DFT results

Calculations on Co_Rh in ScMnRh2 in Fm-3m (1 in every 16 substituted) with HSE06 yield a near-Fermi-level density of states (DOS, window half-width ≈ 0.4 eV) of 0.307 states/eV per atom, a spin polarisation near the Fermi level of -18.72 %, a total magnetic moment per cell of 39.75 Bohr magnetons and a maximum site-projected spin moment of 4.339 Bohr magnetons. With r2SCAN, we obtain for Ta3Mo8 in C2/m an a of 13.16 angstrom, a b of 4.505 angstrom and a c lattice constant of 6.952 angstrom. Calculations on CaSb in P63/mmc with r2SCAN yield an index of refraction n for 193 nm light of 1.648 and a k (193 nm) of 2.060. Calculations on As substituting for Bi in BiBO3 in P21/c (1 in 8) with r2SCAN+D3(BJ)-ATM (remark: doubtful: the cell isn't fully relaxed) yield a substitution energy of 0.97 eV. With PET-OMat-S (machine-learned potential), we obtain for the (110) surface of MnFe2Ge in F-43m (6.0 Å film) a surface energy per unit area of 1.59 J m⁻². With r2SCAN, we obtain for BaZrP2 in C2/m an a of 6.913 angstrom, a b of 3.993 angstrom, a c lattice constant of 7.604 angstrom, a mass density of 4.824 g/cc, a ⟨dNN⟩ of 2.829 angstrom and an average bond length from Zr to its 6 closest atoms of 2.712 angstrom. With LDA, we obtain for ordered MnP0.5As0.5 (100) in Pmn21 (9.7 Å thin film) (remark: doubtful: it includes the strain energy of another functional's geometry) a surface energy per unit area of 2.03 J m⁻². Calculations on Sc substituting for W in WO3 in P-421m (1 in 8) with DD-PBE0 yield a computed E_LUMO − E_HOMO of 1.451 eV, a total magnetic moment per cell of 3 Bohr magnetons and a maximum site-projected spin moment of 1.004 Bohr magnetons. Calculations on ordered In0.5Ga0.5P in Pmc21 with HSE06 yield a volume per atom of 22.9 Å³/atom. With r2SCAN-L, we obtain for Mo2STe2Se in Pm a near-Fermi-level density of states (DOS, window half-width ≈ 0.4 eV) of 0.340 states/eV per atom. Calculations on the (001) surface of CuTeSe in P213 (12.6 Å film) with LDA (remark: doubtful: it includes the strain energy of another functional's geometry) yield a surface energy per unit area of 0.36 J m⁻². Calculations on a two-dimensional crystal of Ta2ReS5Se in Cm (2 monolayers) with r2SCAN+D3(BJ) yield an energy of cleavage of 0.49 J m⁻². With HSE06, we obtain for Ta4Cr in I4/m a near-Fermi-level density of states (DOS, window half-width ≈ 0.2 eV) of 0.817 states/eV per atom. With HSE06, we obtain for PbSn2ZnSe3S in P1 a computed E_gap of 1.05 eV. Calculations on Cu5Au3In in Imm2 with PBEsol yield a near-Fermi-level density of states (DOS, window half-width ≈ 0.4 eV) of 0.317 states/eV per atom, a highest Γ-point phonon frequency of the simulation cell of 183.6 1/cm and an excess enthalpy over a mechanical mixture of I4/mmm Cu8In and I4/mmm Au8In of -26.97 meV per atom. Calculations on neutral Va_O (site 3 of 5) in Ca2VMnO7 in Cm (33-atom supercell) with DSH yield a computed largest eigenvalue gap in the neighborhood of the Fermi level of 4.671 eV, a computed E_LUMO − E_HOMO of 4.671 eV, a total magnetic moment per cell of 8 Bohr magnetons and a maximum site-projected spin moment of 2.823 Bohr magnetons.